DFT results

When Y3Ga4Ge2 (C2/m) is calculated with DFT (r2SCAN), the ⟨V_Bader⟩(Y) is 16.7 Å³, the ⟨V_Bader⟩(Ga) is 21.6 Å³ and the ⟨V_Bader⟩(Ge) is 25.2 Å³.
We ran r2SCAN+U on CoTa2O6 (P42/mnm) and found that its ⟨V_Bader⟩(Co) is 9.2 Å³, its ⟨V_Bader⟩(Ta) is 8.9 Å³ and its ⟨V_Bader⟩(O) is 12.7 Å³.
When HgCrSbCl6 (P312) is calculated with r2SCAN+U+rVV10, the ⟨V_Bader⟩(Hg) is 44.9 Å³, the ⟨V_Bader⟩(Cr) is 9.2 Å³, the ⟨V_Bader⟩(Sb) is 18.7 Å³ and the ⟨V_Bader⟩(Cl) is 30.1 Å³.
When Ta5Mo4Co (P4/mmm) is calculated with DFT (r2SCAN), the ⟨V_Bader⟩(Ta) is 15.4 Å³, the ⟨V_Bader⟩(Mo) is 17.6 Å³ and the ⟨V_Bader⟩(Co) is 15.1 Å³.
We ran DFT (r2SCAN) on FeB-type YbAg and found that its ⟨V_Bader⟩(Yb) is 19.5 Å³ and its ⟨V_Bader⟩(Ag) is 30.9 Å³.
We ran r2SCAN+rVV10 on Li2UTe3 (C2/m) and found that its ⟨V_Bader⟩(Li) is 4.3 Å³, its ⟨V_Bader⟩(U) is 22.5 Å³ and its ⟨V_Bader⟩(Te) is 45.9 Å³.
We ran DFT (r2SCAN) on Ba2Ti3Ru4O18 (P2_1/c) and found that its ⟨V_Bader⟩(Ba) is 22.6 Å³, its ⟨V_Bader⟩(Ti) is 6.9 Å³, its ⟨V_Bader⟩(Ru) is 9.7 Å³ and its ⟨V_Bader⟩(O) is 12.2 Å³.
When BaCoAl4Si2 (P4/mmm) is calculated with DFT (r2SCAN), the ⟨V_Bader⟩(Ba) is 23.4 Å³, the ⟨V_Bader⟩(Co) is 30.3 Å³, the ⟨V_Bader⟩(Al) is 9.4 Å³ and the ⟨V_Bader⟩(Si) is 27.6 Å³.
We ran r2SCAN+rVV10 on matlockite-type EuIF and found that its ⟨V_Bader⟩(Eu) is 19.4 Å³, its ⟨V_Bader⟩(I) is 44.6 Å³ and its ⟨V_Bader⟩(F) is 13.3 Å³.
We ran DFT (r2SCAN) on MgIr2Si2 (P4/nmm) and found that its ⟨V_Bader⟩(Mg) is 6.2 Å³, its ⟨V_Bader⟩(Ir) is 26.1 Å³ and its ⟨V_Bader⟩(Si) is 10.1 Å³.
When Ca2B5 (C2/c) is calculated with DFT (r2SCAN), the ⟨V_Bader⟩(Ca) is 14.4 Å³ and the ⟨V_Bader⟩(B) is 12.6 Å³.
We ran DFT (r2SCAN) on Ca8Pd2Zn (Cm) and found that its ⟨V_Bader⟩(Ca) is 21.0 Å³, its ⟨V_Bader⟩(Pd) is 59.2 Å³ and its ⟨V_Bader⟩(Zn) is 60.9 Å³.
When TlGaZrCl6 (P-31c) is calculated with r2SCAN+rVV10, the ⟨V_Bader⟩(Tl) is 32.7 Å³, the ⟨V_Bader⟩(Ga) is 23.4 Å³, the ⟨V_Bader⟩(Zr) is 11.8 Å³ and the ⟨V_Bader⟩(Cl) is 33.4 Å³.
When NaTl3In2Cl6 (C2/m) is calculated with r2SCAN+rVV10, the ⟨V_Bader⟩(Na) is 9.4 Å³, the ⟨V_Bader⟩(Tl) is 30.5 Å³, the ⟨V_Bader⟩(In) is 28.5 Å³ and the ⟨V_Bader⟩(Cl) is 31.4 Å³.
We ran DFT (r2SCAN) on silver(I) selenide (Ag2Se) (Cmcm) and found that its ⟨V_Bader⟩(Ag) is 17.5 Å³ and its ⟨V_Bader⟩(Se) is 22.7 Å³.
We ran r2SCAN+U+rVV10 on HfVI6 (P-31m) and found that its ⟨V_Bader⟩(Hf) is 13.9 Å³, its ⟨V_Bader⟩(V) is 12.8 Å³ and its ⟨V_Bader⟩(I) is 45.6 Å³.